Calculations on CaMgAg3AuIn2 [R3m] (R3m-ordered, unlike-pair fraction 50%) with r2SCAN (remark: doubtful: it includes the strain energy of another functional's geometry) yield an energy relative to the Cm order of -12.73 meV/atom.
With HSE06, we obtain for FeNi3Ag [Cmcm] a density of states within about 0.2 eV of the Fermi level of 0.298 states/eV per atom, a spin polarisation near the Fermi level of -28.57 % and a largest spin moment on one atom of 3.475 μB.